{"compound": "Ba₂InO₃I", "space_group": "P4/nmm, tetragonal", "method": "perturbation theory (r2SCAN)", "AMSET input high-frequency relative permittivity": 4.1}
{"compound": "BiScO3", "space_group": "C2/c", "method": "perturbation theory (r2SCAN)", "AMSET input high-frequency relative permittivity": 5.3}